We ran DFT (r2SCAN) on an N vacancy near the interface of SiO2 on Si3N4 (model 2) (d = 1.2 Å from interface 2 into a-Si3N4, local coordination 3 × Si) (remark: one site in one model; the defect moves or rebonds away from this site; the same calculation in HSE06 missed its lab check) and found that its Et − Ev (+1/-1), a-Si3N4 is 1.49 eV.